Simulation summary

formula; symmetry; system; method; remark; result
Zr2N2Se; P6_3/mmc, No. 194; biaxially strained by +1% in the (0001) plane; HSE06; -; lowest optical phonon at the zone centre (negative if imaginary) 72.05 cm⁻¹
kesterite Ag2ZnSiS4; -; -; r2SCAN; -; "lowest optical phonon at the zone centre (negative if imaginary) 32.15 cm⁻¹; mean lattice thermal conductivity at 300 K 0.823 W/(m K); lattice thermal conductivity across the c axis at 300 K 0.866 W/(m K); lattice thermal conductivity along the c axis at 300 K 0.737 W/(m K); mean lattice thermal conductivity at 300 K with a single isotope of each element 0.828 W/(m K)"
CsY2TlSe4; P-6m2, No. 187; ε = +1% along [0001], all other strain components zero; r2SCAN; -; "lowest optical phonon at the zone centre (negative if imaginary) 33.93 cm⁻¹; mean electronic relative permittivity 5.892; long-wavelength refractive index (mean over directions) 2.427; birefringence (extraordinary less ordinary index) -0.070"
In2PAs; P3m1, No. 156; biaxially strained by +2.4% in the (0001) plane; GFN1-xTB (tight binding); -; lowest optical phonon at the zone centre (negative if imaginary) 24.97 cm⁻¹
CdMn2SnO6; R3; -; MACE-MPA-0 (machine-learned potential); -; lowest optical phonon at the zone centre (negative if imaginary) 111.0 cm⁻¹
Si2C3; I-4m2, No. 119; -; PBEsol; -; "lowest optical phonon at the zone centre (negative if imaginary) 222.3 cm⁻¹; mean lattice thermal conductivity at 300 K 71.86 W/(m K); lattice thermal conductivity across the c axis at 300 K 77.66 W/(m K); mean lattice thermal conductivity at 300 K with a single isotope of each element 76.18 W/(m K)"
CsRbCa2Bi2; P4mm; -; PET-MAD-S 1.6 (machine-learned potential); -; "lowest optical phonon at the zone centre (negative if imaginary) 45.83 cm⁻¹; mean lattice thermal conductivity at 300 K 1.679 W/(m K); lattice thermal conductivity across the c axis at 300 K 2.068 W/(m K); lattice thermal conductivity along the c axis at 300 K 0.901 W/(m K); mean lattice thermal conductivity at 300 K with a single isotope of each element 1.700 W/(m K)"
Mn2P; P4/nmm, No. 129; -; PET-OMat-S (machine-learned potential); not the ground state; lowest optical phonon at the zone centre (negative if imaginary) 92.99 cm⁻¹
Mg3ZnO4; P4/mmm, No. 123; -; PBEsol; -; "lowest optical phonon at the zone centre (negative if imaginary) 143.4 cm⁻¹; mean lattice thermal conductivity at 300 K 18.78 W/(m K); lattice thermal conductivity across the c axis at 300 K 21.05 W/(m K); lattice thermal conductivity along the c axis at 300 K 14.24 W/(m K); mean lattice thermal conductivity at 300 K with a single isotope of each element 19.42 W/(m K)"
Ba6MgZnS8; R32, No. 155; -; PBEsol; -; "lowest optical phonon at the zone centre (negative if imaginary) 50.09 cm⁻¹; mean electronic relative permittivity 5.195; long-wavelength refractive index (mean over directions) 2.279"
K3Ca2F7; I4/mmm, No. 139; -; r2SCAN+D3(BJ)-ATM; -; "lowest optical phonon at the zone centre (negative if imaginary) -38.54 cm⁻¹; mean electronic relative permittivity 1.958; long-wavelength refractive index (mean over directions) 1.399; birefringence (extraordinary less ordinary index) 0.003"
Ca2Co4B4ON; Cmmm, No. 65; uniaxially strained by +2.4% along [100]; r2SCAN; -; lowest optical phonon at the zone centre (negative if imaginary) 167.7 cm⁻¹